Computed values

DFT (PBEsol) predicts that a neutral Hf vacancy (site 1 of 2) in HfTaNbN3 (P3m1) (48-atom cell) has a density of states within about 0.4 eV of the Fermi level of 0.250 states/eV per atom.